Compound; Space group; Functional; Result
Sn₃ZnPd₄Y₂; P4̄m2; DFT (r2SCAN); "shortest Pd–Sn distance 2.55 angstrom; shortest Pd–Zn distance 2.61 angstrom; shortest Y–Pd distance 3.28 angstrom"
Pd₃LaSi; Imma; DFT (r2SCAN); "shortest Pd–Si distance 2.43 angstrom; shortest La–Pd distance 3.05 angstrom"